[HSE06 + SOC] AlVO4 [Cmcm], holes: Seebeck coefficient S at T = 600 K and doping concentration 1e+18 cm⁻³ = 693 μV/K, Seebeck coefficient S at T = 600 K and doping concentration 1e+19 cm⁻³ = 495 μV/K, Seebeck coefficient S at T = 600 K and doping concentration 1e+20 cm⁻³ = 302 μV/K, Seebeck coefficient S at T = 600 K and doping concentration 1e+21 cm⁻³ = 138 μV/K
[r2SCAN + SOC] magnesium titanium iridium boride Mg2TiIr5B2 [P4/mbm, no. 127], hole carriers (remark: The undoped crystal's own electrons and holes change the coefficient by 10 μV/K or more up to 10²¹ per cm³ at 300 K, up to 10²¹ at 600 K and up to 10²¹ at 900 K, and the second set's often at heavier doping and lower temperature too. Those values hang on the overlap, and on giving electrons and holes the same relaxation time. r2SCAN can close a real gap): Seebeck coefficient S at T = 600 K and doping concentration 1e+18 cm⁻³ = 11 μV/K, Seebeck coefficient S at T = 600 K and doping concentration 1e+19 cm⁻³ = 11 μV/K, Seebeck coefficient S at T = 600 K and doping concentration 1e+20 cm⁻³ = 11 μV/K, Seebeck coefficient S at T = 600 K and doping concentration 1e+21 cm⁻³ = 11 μV/K
[r2SCAN + SOC] KHC3O2 [P2_1/c, no. 14], hole carriers (remark: The holes are so heavy that they may hop rather than move in bands, which the calculation assumes): Seebeck coefficient S at T = 600 K and doping concentration 1e+18 cm⁻³ = 820 μV/K, Seebeck coefficient S at T = 600 K and doping concentration 1e+19 cm⁻³ = 622 μV/K, Seebeck coefficient S at T = 600 K and doping concentration 1e+20 cm⁻³ = 423 μV/K, Seebeck coefficient S at T = 600 K and doping concentration 1e+21 cm⁻³ = 218 μV/K
[r2SCAN + SOC] 3R-MoS2 [R3m, no. 160], conduction electrons (remark: The undoped crystal's own electrons and holes change the coefficient by 10 μV/K or more up to 10¹⁸ per cm³ at 900 K, and the second set's often at heavier doping and lower temperature too. Those values hang on the gap, and on giving electrons and holes the same relaxation time. r2SCAN usually makes a gap too narrow. HSE06 gives these bands a gap of 1.41 eV): Seebeck coefficient S at T = 600 K and doping concentration 1e+18 cm⁻³ = -731 μV/K, Seebeck coefficient S at T = 600 K and doping concentration 1e+19 cm⁻³ = -533 μV/K, Seebeck coefficient S at T = 600 K and doping concentration 1e+20 cm⁻³ = -336 μV/K, Seebeck coefficient S at T = 600 K and doping concentration 1e+21 cm⁻³ = -151 μV/K
[HSE06 + SOC] palladium selenide PdSe [P4_2/m, no. 84], conduction electrons: Seebeck coefficient S at T = 600 K and doping concentration 1e+18 cm⁻³ = -160 μV/K, Seebeck coefficient S at T = 600 K and doping concentration 1e+19 cm⁻³ = -226 μV/K, Seebeck coefficient S at T = 600 K and doping concentration 1e+20 cm⁻³ = -97 μV/K
[r2SCAN + SOC] tetragonal TlSe, hole carriers (remark: The undoped crystal's own electrons and holes change the coefficient by 10 μV/K or more up to 10¹⁸ per cm³ at 300 K, up to 10¹⁹ at 600 K and up to 10²⁰ at 900 K, and the second set's often at heavier doping and lower temperature too. Those values, of which some even have their sign reversed, hang on the gap, and on giving electrons and holes the same relaxation time. r2SCAN usually makes a gap too narrow. HSE06 gives these bands a gap of 0.44 eV): Seebeck coefficient S at T = 600 K and doping concentration 1e+18 cm⁻³ = -99 μV/K, Seebeck coefficient S at T = 600 K and doping concentration 1e+19 cm⁻³ = 33 μV/K, Seebeck coefficient S at T = 600 K and doping concentration 1e+20 cm⁻³ = 116 μV/K
[r2SCAN + SOC] Bi2SiO5 [Cmc21], holes: Seebeck coefficient S at T = 600 K and doping concentration 1e+18 cm⁻³ = 691 μV/K, Seebeck coefficient S at T = 600 K and doping concentration 1e+19 cm⁻³ = 493 μV/K, Seebeck coefficient S at T = 600 K and doping concentration 1e+20 cm⁻³ = 299 μV/K, Seebeck coefficient S at T = 600 K and doping concentration 1e+21 cm⁻³ = 132 μV/K
[r2SCAN + SOC] BiN2F3 [P2_1/m, no. 11], conduction electrons: Seebeck coefficient S at T = 600 K and doping concentration 1e+18 cm⁻³ = -747 μV/K, Seebeck coefficient S at T = 600 K and doping concentration 1e+19 cm⁻³ = -549 μV/K, Seebeck coefficient S at T = 600 K and doping concentration 1e+20 cm⁻³ = -351 μV/K, Seebeck coefficient S at T = 600 K and doping concentration 1e+21 cm⁻³ = -152 μV/K